At the r²SCAN+U level, TiBO3 [C2/c] shows a pressure coefficient of the highest-frequency mode of 4.1 cm-1/GPa, a mode gamma of the highest-energy phonon of 0.61, a min. Grüneisen γ (modes ≥ 50 cm-1) of -0.92 and a K of 183 GPa.
At the HSE06 + spin-orbit coupling level, Se3 Zr1 [P2_1/m] shows an intrinsic carrier concentration at 600 K of 1.1e+16 cm⁻³ and an intrinsic carrier concentration at 900 K of 4.5e+17 cm⁻³.
At the r2SCAN level, Cu2 La1 O2 Sc1 Se2 [P4mm] shows a static εr of 38.2.
At the r2SCAN level, BeSnAsP [I212121] shows a vibrational free energy at 50 K of 50 meV/atom, a vibrational free energy at 100 K of 47 meV/atom, a vibrational free energy at 200 K of 34 meV/atom, a vibrational free energy at 298 K of 12 meV/atom, a vibrational free energy at 600 K of -96 meV/atom and a vibrational free energy at 1000 K of -295 meV/atom.